Task: estimate the hybrid DFT (HSE06) result for neutral P_Ga (next to 4 P) in Ga3AlP3Sb in R3m, #160 (32 atoms per supercell, pure elements as reference) (remark: doubtful: it includes the strain energy of another functional's geometry).
Answer: E_form 3.0 eV

Task: estimate the r2SCAN0 result for Ti substituting for Sc in ScIn2N3 in P-3m1 (1 in 4) (remark: doubtful).
Answer: calculated largest energy gap near the Fermi level 2.289 eV

Task: estimate the optPBE-vdW result for S_Cl (2-fold site) in K2NaIrCl6 in I4/m, #87 (1-in-18 replacement).
Answer: total spin moment per cell 1.001 Bohr magnetons and maximum site-projected spin moment 0.327 Bohr magnetons

Q: What does hybrid DFT (HSE06) give for LuYO4 in Cm, #8?
A: The average volume per atom is 13 Å³/atom.

Q: What does DFT (r2SCAN) give for Cd_Al in AuAl in P-31m, #162 (1-in-18 replacement)?
A: The unit-cell parameter a is 7.443 angstrom, the unit-cell parameter c is 4.773 angstrom, the doped-site bond distance d_avg, averaged over the 5 nearest neighbours is 2.778 angstrom and the atomic volume change ΔΩ/Ω0 is 1.349 %.

Q: What does DFT (r2SCAN) give for YMn2PN in Cmcm, #63?
A: The formation energy per atom is -1.1 eV per atom.

Task: estimate the DFT-PBEsol result for Bi_Pb in PbClBr in Pnma, #62 (1-in-8 replacement) (remark: doubtful: it relaxed to a cell whose proportions differ from the given one's by over 8%).
Answer: calculated largest energy gap near the Fermi level 2.525 eV and calculated energy of the lowest unoccupied state relative to the highest occupied state 0.291 eV

Task: estimate the DFT-PBEsol result for neutral Cu_Co (next to 9 Co and 3 Cu) in Co2AgCu in Cm, #8 (calculated in a cell of 36 atoms).
Answer: DOS within ~0.4 eV of EF 0.718 states/eV per atom, degree of spin polarisation around EF -56.04 %, total spin moment per cell 27.82 Bohr magnetons and maximum site-projected spin moment 1.709 Bohr magnetons

Q: What does hybrid DFT (HSE06) give for a neutral Sb vacancy in Ti2SbS in R3m (52-atom cell)?
A: The DOS within ~0.4 eV of EF is 0.497 states/eV per atom.

Q: What does DFT-PBEsol give for a (100) film of TiRhSi (about 12 Å thick)?
A: The DOS within ~0.2 eV of EF is 0.746 states/eV per atom.

Task: estimate the rVV10 result for MnC2O6 in R-3.
Answer: maximum site-projected spin moment 2.565 Bohr magnetons

Q: What does DFT (LDA) give for TiMoReS6 in Cm, #8?
A: The DOS within ~0.2 eV of EF is 0.202 states/eV per atom.

Task: estimate the hybrid DFT (HSE06) result for Hg_Ga in GaAl5N3P3 in P3m1, #156 (1-in-4 replacement).
Answer: calculated energy of the lowest unoccupied state relative to the highest occupied state 0.000 eV

Task: estimate the MACE-MPA-0 (machine-learned potential) result for a neutral Cu vacancy in MgCu2GeSe4 in I-42m (32-atom cell, from the pure elements).
Answer: E_form 0.3 eV

Q: What does DFT-PBEsol give for the (010) facet of MoPd2Ge3 in Pmc2_1, #26 (9.3 Å thick)?
A: The work function Φ is 4.3 eV.

Q: What does HISS give for neutral O_i in TlCoCl3 in P6_3/mmc, #194 (calculated in a cell of 30 atoms) (remark: doubtful: the cells may be in different spin or electronic states, so their differences needn't come from the stated change)?
A: The calculated largest energy gap near the Fermi level is 4.638 eV and the calculated energy of the lowest unoccupied state relative to the highest occupied state is 4.638 eV.

Task: estimate the DFT-PBEsol result for the (110) facet of Nb2MoNi in P4/mmm, #123 (9.1 Å thick).
Answer: surface energy 2.5 J/m^2

Q: What does EAM (force field) give for PtPd5Ag4 in P4/mmm?
A: The wavenumber of the lowest-lying optical phonon at the Brillouin zone centre (negative if imaginary) is 33.25 cm^-1.

Task: estimate the hybrid DFT (HSE06) result for the (110) surface of MgSO4 in I41/amd (11.6 Å film).
Answer: calculated minimum direct band gap 7.176 eV

Q: What does PET-OMat-S (machine-learned potential) give for LiCa2Y3S6 in C2/m, #12?
A: The average volume per atom is 22 Å³/atom.

Task: estimate the PET-OMat-S (machine-learned potential) result for TiCoGe2 in P4/nmm, #129.
Answer: wavenumber of the lowest-lying optical phonon at the Brillouin zone centre (negative if imaginary) 80.63 cm^-1

Task: estimate the hybrid DFT (HSE06) result for a (010) film of Y2PtGa2 (about 8 Å thick (on the ordered crystal's own axes), with Al for the outermost Ga).
Answer: calculated band gap 0.0 eV

Q: What does DFT-PBEsol give for the (110) surface of TiMn2Sb in Fm-3m (6.4 Å film) (remark: doubtful)?
A: The net magnetization is 0.8 μB/atom.

Q: What does WC give for the (010) facet of Hg2ZnS3 in Cmc2_1, #36 (10.5 Å thick)?
A: The calculated minimum direct band gap is 0.895 eV.